At the ωB97M-V//ωB97X-D3(BJ) level, the gas-phase dissociative ionization e⁻ + SeEtF → SeF + C2H5⁺ + 2 e⁻ (remark: not checked against measurements) shows a thermochemical onset at 0 K of 10.66 eV.